Simulation summary

| Formula | Symmetry | System | Method | Remark | E$_{surf}$ [J m⁻²] |
|---|---|---|---|---|---|
| Pb1 S1(010) surface | P2$_1$/m | 4.0-Å-thick slab | WC | doubtful: it includes the strain energy of another functional's geometry | 0.23 |
| Au1 Li1 P2(010) surface | C2/m | 8.0-Å-thick slab | PET-OMat-S (machine-learned potential) | - | 0.66 |
| ordered CaZnSi$_{0.5}$Ge$_{0.5}$(11-20) surface | P-6m2 | 4.2-Å-thick slab | DFT (PBEsol) | - | 1.11 |
| Ge2 Pd1 Pt5 Si1(010) surface | Amm2 | 5.7-Å-thick slab | DFT (PBEsol) | - | 1.58 |
| Au1 Ba2 Mg1(110) surface | P4/mmm | 8.5-Å-thick slab | PET-OMat-S (machine-learned potential) | - | 0.32 |
| Bi1 Ir1 Th1(110) surface | F-43m | 9.6-Å-thick slab | DFT (r2SCAN) | - | 1.05 |
| Ti6Ni2N | C2/m | (110) surface, 11.4 Å film | HISS | doubtful: it includes the strain energy of another functional's geometry | 2.48 |
| S3 Sr1(010) surface | Aea2 | 12.1-Å-thick slab | MACE-MPA-0 (machine-learned potential) | - | 0.26 |
| Bi1 Ni1 Sn1(11-20) surface | R-3m | 4.2-Å-thick slab | hybrid DFT (HSE06) | doubtful: it includes the strain energy of another functional's geometry | 0.57 |
| Mn1 Ni5 Pt6(001) surface | P2/m | 6.5-Å-thick slab | DFT (PBEsol) | - | 2.01 |
| Al2 Cu1 Ru1(110) surface | Fm-3m | 4.2-Å-thick slab | hybrid DFT (HSE06) | doubtful: it includes the strain energy of another functional's geometry | 1.63 |
| Hf1 Ni1 Si1(10-11) surface | R-3m | 3.5-Å-thick slab | DFT (PBEsol) | - | 2.00 |
| ZrPtIn | F-43m | (110) surface, 9.0 Å film | DFT (PBEsol) | - | 1.54 |
| ordered GaP$_{0.4}$Sb$_{0.6}$(010) surface | Imm2 | 10.3-Å-thick slab | PET-OMAD-S (machine-learned potential) | - | 0.51 |
| Au4 Pd3 Y1(100) surface | Immm | 5.9-Å-thick slab | hybrid DFT (HSE06) | doubtful: it includes the strain energy of another functional's geometry | 1.32 |
| As2 Hf1 Ni1(100) surface | P4/nmm | 9.5-Å-thick slab | DFT-LDA | - | 1.56 |